First-principles data

| Formula | Space group | System | Method | Result | expt. |
|---|---|---|---|---|---|
| orthorhombic GaIn2P2As | Imm2 | - | PBEsol | theoretical direct band gap 0.487 eV | - |
| (110)-oriented magnesium oxide surface | - | 9.0 Å film | r2SCAN | EA 2.31 eV | MgO (rocksalt, Fm-3m): electron affinity 0.85 eV (300 K) |